Simulation summary

trigonal FeTiSbO$_{6}$ [P$\bar{3}$1c, No. 163] was studied in r2SCAN+U, where its mean local plus induced spin moment per Fe atom equals 5 Bohr magnetons.

triclinic Mn$_{2}$FeGaO$_{6}$ [P1, No. 1] was studied in r2SCAN, where its mean local plus induced spin moment per Fe atom equals 4.76 Bohr magnetons.

cubic LaCu$_{3}$O$_{4}$ [Pm$\bar{3}$n, No. 223] was studied in r2SCAN, where its mean local plus induced spin moment per Cu atom equals 0.66 Bohr magnetons.

monoclinic NaYNiWO$_{6}$ [P2$_{1}$, No. 4] was studied in r2SCAN+U, where its mean local plus induced spin moment per Ni atom equals 2 Bohr magnetons.